Calculated properties

* Co2FeAl (Fm-3m, #225): LDA (remark: doubtful) mean density of states in a window of roughly ±0.2 eV centred on EF 0.281 states/eV per atom, spin polarization near the Fermi level 51.73 %
* TiPtS2Se2 (P-3m1, #164), +1% biaxial strain in the (0001) plane: GFN1-xTB (tight binding) (remark: doubtful: it relaxed to a cell whose proportions differ from the given one's by over 8%) mean density of states in a window of roughly ±0.2 eV centred on EF 0.814 states/eV per atom, strain energy 1.082 meV atom⁻¹, ⟨σ∥⟩ (tension positive) 1.009 GPa
* MoFe2B4 (Immm), -0.75% uniaxial strain along [001]: LAK (remark: doubtful: the cells may be in different spin or electronic states, so their differences needn't come from the stated change) mean density of states in a window of roughly ±0.2 eV centred on EF 0.430 states/eV per atom, spin polarization near the Fermi level -13.10 %, largest local spin magnetic moment μ_spin 1.632 μ_B
* YCuCoP2 (I-4m2, #119), -3% uniaxial strain along [001]: PBE mean density of states in a window of roughly ±0.2 eV centred on EF 0.352 states/eV per atom, strain energy 6.558 meV atom⁻¹, uniaxial stress σ (positive in tension) -4.844 GPa
* LiHg6Cd (P4/mmm): PBEsol mean density of states in a window of roughly ±0.2 eV centred on EF 0.309 states/eV per atom
* RuMo2Si6 (P-3m1, #164), on the lattice of RuCo2Si6: rSCAN mean density of states in a window of roughly ±0.2 eV centred on EF 0.589 states/eV per atom
* MoCoSi4 (R-3m, #166), at 1.5 GPa: r²SCAN mean density of states in a window of roughly ±0.2 eV centred on EF 0.344 states/eV per atom
* Ge2Si3C3Sn2 (R3m, #160): PBE mean density of states in a window of roughly ±0.2 eV centred on EF 0.172 states/eV per atom
* Co2PtPdSi4 (Pm, #6): SCAN mean density of states in a window of roughly ±0.2 eV centred on EF 0.230 states/eV per atom
* ordered W0.5Mo0.5NI (P-6m2, #187), at 5 GPa: LDA mean density of states in a window of roughly ±0.2 eV centred on EF 0.357 states/eV per atom
* PtCo2Ni (P4/mmm, #123): WC mean density of states in a window of roughly ±0.2 eV centred on EF 1.072 states/eV per atom, average electron speed at the Fermi level 3.190 10⁵ m/s, spin polarization near the Fermi level -66.14 %, largest local spin magnetic moment μ_spin 1.838 μ_B
* W4Ta3 (C2/m, #12): PBE mean density of states in a window of roughly ±0.2 eV centred on EF 0.546 states/eV per atom
* Sr2TiNbO6 (P4/mmm), on the lattice of Sr2HfNbO6: PBE mean density of states in a window of roughly ±0.2 eV centred on EF 0.239 states/eV per atom
* NbSe2F (P4/mmm, #123): PBEsol mean density of states in a window of roughly ±0.2 eV centred on EF 0.389 states/eV per atom, average electron speed at the Fermi level 5.693 10⁵ m/s, relative energy E_rel (reference: Amm2 structure) -29.33 meV atom⁻¹
* NbWO4 (P-6m2), +1% biaxial strain in the (0001) plane: PBE+D3(BJ) mean density of states in a window of roughly ±0.2 eV centred on EF 0.430 states/eV per atom, strain energy 4.409 meV atom⁻¹, ⟨σ∥⟩ (tension positive) 5.952 GPa
* Fe4Co3Mn (P4/mmm, #123): PBEsol mean density of states in a window of roughly ±0.2 eV centred on EF 0.914 states/eV per atom, spin polarization near the Fermi level -7.47 %, largest local spin magnetic moment μ_spin 2.718 μ_B